Simulation summary

Within ωB97M-V//r2SCAN+rVV10, the reaction La(CH3COO)* + CH3COOH(g) → La(CH3COO)2* + H* (on O) at a top La atom (originally bonded to 6 O) on pristine hexagonal La2O3(0001) (in-plane supercell area: 1.20 nm2) (remark: not checked against measurements) is found to have an energy change on ligand uptake of -2.30 eV.
Within DD-PBE0 on HSE06 geometries, the complex formed by Ga-site Fe and Ga-site Zn in monoclinic Ga2O3 (charge +1, spin 3/2, on the Ga site with 4 O at a mean 1.84 Å and the Ga site with 6 O at a mean 2.00 Å, about C1 symmetry, nucleus: Ga with 6 O at 1.91 to 2.11 Å, 3.09 Å from the atom with the most spin) (remark: the ground state is unsure) is found to have a ⁶⁹Ga quadrupolar coupling constant CQ of 20.1 MHz and a net unpaired spin inside the atomic Voronoi polyhedron of 0.003 electrons.
Within RPBE//rev-vdW-DF2, the reaction SiH3CH3* → SiH2CH3* + H* on Si-terminated NiSi2(111) precovered with 5.2 CH2CHCH2 per nm² (periodic surface cell of 1.15 square nanometres) (remark: the surface itself rearranges; the layer has a lower arrangement that the search missed; the search may have missed a lower arrangement of the layer) is found to have a transition-state energy relative to the separately adsorbed products of 1.69 eV.
Within HSE06, the complex formed by N-site C and Al-site Li in AlN (charge -2, spin 1/2, about C3v symmetry, nucleus: C with 3 Al at 1.89 Å and 1 Li at 2.21 Å, part of the defect and with the most spin) is found to have a principal ¹³C hyperfine coupling constant of smallest magnitude of -16.4 MHz, an intermediate-magnitude principal value of the ¹³C hyperfine tensor of -16.4 MHz, a largest-magnitude principal value of the ¹³C hyperfine tensor of 164 MHz and a core-polarization contribution to the ¹³C isotropic hyperfine coupling constant of -67.3 MHz.
Within RPBE//rev-vdW-DF2, the reaction Mo(PF3)6* → Mo(PF3)5* + PF3* on Si-terminated tetragonal MoSi2(112) precovered with 2.4 Cl per nm² (1.65 nm² cell) (remark: the reactant is unbound in this method, so this means little) is found to have a forward activation barrier from the adsorbed reactant of 1.64 eV.
Hf-site Cu in HfZrO4 (No. 65) was studied in r2SCAN, where its QTAIM charge of the Cu atom with the defect in the 0 charge state equals 1.52 e, its QTAIM charge of the Cu atom with the defect in the -1 charge state equals 1.49 e, its QTAIM charge of the Cu atom with the defect in the -2 charge state equals 1.28 e and its QTAIM charge of the Cu atom with the defect in the -3 charge state equals 0.87 e.
interstitial H near the interfaces of the ZrO2/SiO2 stack on Si(001) (1.4 Å inside the amorphous ZrO2 layer from interface 3 (second SiO2/ZrO2 boundary), coordinated by 1 O when q = +1 and by 2 Zr when q = -1) was studied in HISS (remark: one site in one model; not converged with the cell's size; the same calculation in HSE06 missed its lab check), where its energy of the +1/-1 charge transition level above the valence-band maximum of silicon equals 0.67 eV.
Mn substituting for Mo at the coincidence interface of tetragonal MoSi2(110) with Si-terminated 3C-SiC(111) (substituting for Mo 1.2 Å from the interface plane, one solute atom per 0.71 nm², matched at 4:9 surface cells, rotated by 0.1°, SiC strained by -2% and -2.3%) was studied in r2SCAN (remark: not checked against measurements; an idealized interface, with no sites tried inside the SiC), where its ΔE_seg from a substitutional site in bulk MoSi2 (negative = attractive) equals -0.82 eV.
Within DD-PBE0 on HSE06 geometries, the complex formed by Y-site Ge and Y-site Si in cubic Y2O3 (No. 206) (charge +1, spin 1/2, on the Y site with 6 O at a mean 2.28 Å and the Y site with 6 O at a mean 2.28 Å, about C1 symmetry, nucleus: Y with 6 O at 2.25 to 2.37 Å, 3.79 Å from the atom with the most spin) (remark: this charge is never the stable one; the isotropic part lacks core polarization) is found to have a ⁸⁹Y Fermi contact coupling a_iso of -6.98 MHz and an Y-89 axial HFCC b (A∥ = a_iso + 2b) of -0.79 MHz.
Within r2SCAN+rVV10, a surface N atom (bonded to 5 Ti, and to Ta of the adsorbate; 0.1 Å above the adsorbate-free surface's top heavy atom) beside intact adsorbed TaF5 on pristine TiN(100) (surface coverage 0.86 nm⁻²) is found to have a min. N-Ti bond distance of 2.09 Å, a longest N-Ti bond distance of 2.21 Å and a d(N–Ta_ads) of 2.03 Å.
Within HSE06, antisite N on the B sublattice in hexagonal BN (at the measured lattice, charge -1, spin 1/2, about Cs symmetry, nucleus: N with 2 B at 1.38 Å, 2.19 Å from the atom with the most spin) (remark: a lower, rearranged state exists) is found to have an a_iso(¹⁴N) of 50.1 MHz, a ¹⁴N dipolar HFCC A_dip (A∥ = A_iso + 2A_dip) of 9.14 MHz, a net unpaired spin inside the atomic Voronoi polyhedron of 0.173 electrons, a l = 0 projected spin population in the atom's PAW sphere of 0.018 electrons and a p-orbital spin population in the atom's PAW sphere of 0.118 electrons.
Within transition-state theory on RPBE//r2SCAN+rVV10, the reaction P(SiH3)3(g) + Cl* → P(SiH3)2* + SiH3Cl(g) (exchange with a surface group; the two bonds swap partners) at a surface Sn atom next to Ge on Ge(001)-2x1:Cl (2.56 nm² simulation cell) (remark: not checked against measurements) is found to have a log10 of the gas-surface reaction rate in s⁻¹ per free site at a reactant gas pressure of 1 Torr and 300 °C of -18.6, a log10 of the gas-surface reaction rate in s⁻¹ per free site at a reactant gas pressure of 1 Torr and 400 °C of -15.9 and a log10 of the gas-surface reaction rate in s⁻¹ per free site at a reactant gas pressure of 1 Torr and 500 °C of -14.0.
CdTe (No. 216) (stretched equally in all directions within (111), thickness unconstrained) was studied in r2SCAN (remark: not checked against measurements; approximate; only a few wavevectors were tested), where its Cauchy stress at the first lattice instability (soft-phonon type) equals 6.28 GPa and its biaxial engineering strain at first instability equals 14.3 %.
Al-site Tc in α-Al2O3 (net magnetization 2 μB (q = +2), 3 μB (q = +1)) was studied in HISS (remark: such values missed their lab check), where its reorganization energy in charge state +2, from the optimized geometry of charge state +1 equals 1.15 eV, its Huang–Rhys S of the final charge state +2 after a vertical transition at the geometry of charge state +1 equals 14, its effective vibrational quantum ħΩ at charge +2 along the generalized coordinate Q between charge states +2 and +1 equals 75 meV, its reorganization energy in charge state +1, from the optimized geometry of charge state +2 equals 1.31 eV, its Huang–Rhys S of the final charge state +1 after a vertical transition at the geometry of charge state +2 equals 15 and its effective vibrational quantum ħΩ at charge +1 along the generalized coordinate Q between charge states +2 and +1 equals 77 meV.
Within rev-vdW-DF2, a parallel bilayer of boron phosphide in Ab Bc stacking (stacking written from the bottom layer up, anion sites capitalized) (remark: not checked against measurements) is found to have an interlayer gap Δz between the interfacial atomic planes of 3.617 Å, an electrostatic potential of the top vacuum region relative to the bottom one of 154.7 mV, a frequency of the shearing vibration between rigid layers of 32.0 cm⁻¹, an interlayer breathing mode frequency in the rigid-layer approximation of 70.7 cm⁻¹ and an average electrostatic potential at the top-layer atoms relative to the bottom-layer atoms of 154.1 mV.
An Al atom (bonded to 4 O at 1.75 to 1.84 Å; 2.2 Å from the defect's centre; 4.1 Å into the amorphous Al2O3 from the interface at the Ga face (0001) of Al0.25Ga0.75N) at an O vacancy (charge +2; 3.6 Å into the amorphous Al2O3 from the interface at the Ga face (0001) of Al0.25Ga0.75N) in a stack of Al0.25Ga0.75N(0001) with an overlayer of Al2O3 was studied in r2SCAN ΔSCF on HSE06 geometries (remark: atoms' shifts narrowly missed their lab check; one small model of the interface; the glass has partly ordered; includes a wider rearrangement of the stack; the frozen core made Al's shifts 12% off in test molecules), where its Al 2p binding energy shift with respect to the same atom without the defect equals 1.29 eV.